Calculated properties

Task: estimate the transition-state theory on rev-vdW-DF2//r²SCAN+rVV10 result for the reaction [C5H7O2]* + Mo(C6H6)2 → [C5H7O2]Mo(C6H6)* + C6H6 at a full inhibitor layer of acetylacetone (enol) (bound by Hacac → C5H7O2* + ½ H2; 3.4 per nm²), less one molecule per cell, on clean TiN(100) (1.78 nm² surface unit cell, gas-phase pressure of 10 Pa) (remark: not checked against measurements; a structure isn't fully relaxed; the top may be a constrained point on the way into the layer; with estimated vibrations).
Answer: log10 of the reaction probability per collision (250 °C) -13.3